hexagonal La₂O₃, defect pair of a substitutional F impurity at the O site and a substitutional Zr impurity at the La site (F_{O}–Zr_{La}), charge -1, spin 1/2, on the O site with 6 La at a mean 2.73 Å, about C1 symmetry, nucleus: La with 7 O at 2.40 to 3.01 Å, 3.74 Å from the atom with the most spin
functional: r2SCAN on HSE06 geometries
remark: the cell is far too small for this state
Voronoi spin population of the atom: 0.107 electrons

amorphous indium zinc oxide with an atomic In:Zn ratio of 1:3, O atom (bonded to 2 In and 2 Zn; 3.07 Å from the defect) at interstitial H (charge -1; as H on metal; nearest metals Zn at 1.6 Å, In at 1.9 Å, Zn at 2.4 Å, Zn at 3.1 Å and Zn at 3.4 Å)
functional: r2SCAN
remark: such values missed their lab check; a learned potential made the glass; usually not the lowest form at this charge
¹⁷O quadrupolar coupling constant C_Q: -3.70 MHz
ηQ: 0.64

4H-CSi, Ir at an interstitial site (Irᵢ), 4H polytype, charge +2, spin 1/2, about Cs symmetry, nucleus: C with 4 Si at 1.87 to 1.98 Å and 1 Ir at 2.36 Å, 2.36 Å from the atom with the most spin
functional: r2SCAN on HSE06 geometries
remark: this charge is never the stable one; sensitive to the k-mesh; in a test radical the isotropic part was over 25% off the all-electron value
isotropic ¹³C hyperfine coupling constant: 53.8 MHz
axial component b of the carbon-13 hyperfine tensor (A∥ = a + 2b): 10.5 MHz

diffusion of the substitutional Nb–V_Al complex along the [11̄0]-axis Σ3 (112) symmetric tilt grain boundary of IrAl (CsCl type)
functional: r2SCAN
remark: not checked against measurements
segregation energy of the defect from the IrAl lattice interior (negative = trapped at the boundary): -0.50 eV